Simulation summary

Within r²SCAN, an O vacancy holding one H in amorphous In-Ga oxide (In:Ga = 1:5) (charge +1, with H bonded to Ga at 1.58 Å, Ga at 2.15 Å, and 2.55 Å from the nearest O) (remark: a learned potential made the glass; this method's wavenumbers just missed their lab check) is found to have a maximum harmonic vibrational wavenumber of H of 1783 cm^-1 and a q_Bader(H) of -0.44 e.
A free-standing [110] nanowire (d = 0.43 nm) of niobium arsenide [I41md] (4 atoms per repeat, as Nb2As2) was studied in RPBE on rescaled r²SCAN geometries (remark: this method missed its lab check on elements' work functions), where its work function equals 4.34 eV.
the gas-phase ion-pair formation e⁻ + YCl3(OMe2) → YCl2(OMe2)⁺ + Cl⁻ + e⁻ was studied in PBE0-D3(BJ)//ωB97X-D3(BJ) (remark: not checked against measurements), where its thermodynamic threshold energy at 0 K equals 7.46 eV.
an antiparallel bilayer of GaSe-type AlTe on InSe in AbbA AccA stacking (sites lettered from the bottom, anions in capitals, strained to a common lattice) was studied in rev-vdW-DF2 (remark: not checked against measurements; sensitive to the choice of valence shells), where its energy relative to AbbA BaaB stacking equals 83.17 meV per unit cell and its interlayer distance between facing atomic planes equals 3.970 Å.
an unsupported 8-cation-layer (110) slab cleaved from ferroelectric o-ZrO2 (Pca21) (polar axis c, with 1 × (O replaced by 2 Cl) on each face per 37 Å² cell) was studied in r²SCAN+rVV10 (remark: not checked against measurements), where its mean QTAIM charge of the cations in cation plane 1 from the surface (top and bottom averaged) equals 2.61 e, its mean QTAIM charge of the cations in cation plane 2 from the surface (top and bottom averaged) equals 2.66 e, its mean QTAIM charge of the cations in cation plane 3 from the surface (top and bottom averaged) equals 2.68 e and its mean QTAIM charge of the cations in cation plane 4 from the surface (top and bottom averaged) equals 2.68 e.
Ag_Se defect in a free-standing 2H-WSe2 monolayer was studied in dielectric-dependent range-separated hybrid r²SCAN, where its equilibrium charge state at midgap equals 0.00 e, its maximum stable charge state equals 1 e and its minimum stable defect charge q_min equals -1 e.
Within r²SCAN+rVV10, H adatom on clean Cu(100) (coverage 0.99 per nm²) is found to have a shortest adsorbate–surface H–Cu distance of 1.86 Å.
Within rev-vdW-DF2, an ordered monolayer of the phosphonic acid C4H11O3P (R-PO(OH)2 → RPO3H* + H*, R = butyl, H* on a surface anion) on clean α-Al2O3(0001) surface (5.11 molecules per nm², 1 per cell) (remark: protons moved, so the layer isn't quite the equation's product; includes a rearrangement of the surface) is found to have a n(gauche) for the tail bonds of 0 per cell, a ⟨N_bonds⟩ (molecule–surface) of 3 per molecule and a mean O_ads–Al_surf bond length of 1.84 Å.
Within r²SCAN+rVV10, a Si atom (in C6H15O3Si; bonded to 3 O, and to W of the surface) of reacted Si(OEt)4 (split into C6H15O3Si (on W) and C2H5O (on W)) on clean W(110) (coverage 0.88 per nm²) (remark: other products may be lower) is found to have a length of the shortest silicon–oxygen bond of 1.64 Å, a distance from Si to its farthest bonded O neighbor of 1.74 Å, a bond length between adsorbate Si and surface W of 2.50 Å and a perpendicular height above the outermost heavy atom of the adsorbate-free substrate of 2.2 Å.
Within rev-vdW-DF2, the band of the rock of CH3 bonded to C (mixed with the rock of CH3 bonded to N; the highest in wavenumber of 3 such; 5 modes per cell) at the reacting site after the step O-H* + Hf(NEtMe)4 → O-Hf(NEtMe)3* + HNEtMe on SiO2(101) (α-cristobalite, 4.9 single silanols/nm²) (1.6 nm² cell) (remark: such values missed their lab check in r2SCAN+rVV10; the product may have lower forms) is found to have an ω_harm (intensity-weighted mean) of 1043 cm^-1.
A V_{O}-H_{i} pair in monoclinic hafnia (charge -1, at a 4-fold site of O, C1 symmetry) was studied in RPBE at r²SCAN's lattice, where its d_min(H–Hf) at the defect equals 1.975 Å.
the third transition state in the aqueous cleavage of the Ti-N bond of Ti(OH)3-NH2 (a cluster model of the oxidised surface of a nitride of Ti) by HCl (3 further explicit waters, etchant at 1 mol/L, its parts already together, a path on which the metal first binds the new group; at this point: Ti-N breaks) was studied in ωB97M-V/SMD//B3LYP-D4, where its WBI(Ti–N_leaving) equals 0.06, its IAO partial charge of the central Ti equals 1.31 e and its intrinsic atomic orbital (IAO) charge of the departing nitrogen equals -0.85 e.